DFT results

DD-r2SCAN run on monoclinic hafnium oxide, Na atom occupying a Hf lattice site, net spin moment: 2 μB for charge +1, 1 μB for charge 0 (remark: the same atoms are lower as another defect; such values missed their lab check) finished: vertical luminescence energy for conduction-band electron capture, initial defect charge +1 = 3.89 eV
DD-r2SCAN run on quartz (silica) [P3221], Bi atom occupying a Si lattice site, net spin moment: 1 μB for charge 0, 0 μB for charge -1 (remark: such values missed their lab check) finished: vertical luminescence energy for conduction-band electron capture, initial defect charge 0 = 4.17 eV, vertical optical transition energy for electron ionization at q = -1 = 7.20 eV, vertical emission energy for radiative hole capture at charge state -1 = 3.38 eV, Franck-Condon photoionization energy for hole release from charge 0 = 6.41 eV